Simulation summary

Compound & Symmetry & Functional & Compression modulus [GPa] \\
\hline
Zr7I6Br8 & R3 & r²SCAN & 20 \\
BaMn2OTe2 & Imm2 & r²SCAN & 42 \\
MoReB4 & P-6m2 & r²SCAN & 324 \\
Rh3Sn2Bi & P-62m & r²SCAN & 127 \\